OH–Si(111) with one OH on every atop site, band of the symmetric C-H stretch of CH3 bonded to Si (3 modes per cell) at the reacting site after the step O-H* + SiMe3(NMe2) → O-SiMe3* + HNMe2, slab model with a cell area of 1.2 nm² by rev-vdW-DF2 (remark: not checked against measurements; an idealized termination; the product may have lower forms) → surface-normal component of the infrared intensity per cell 10 km/mol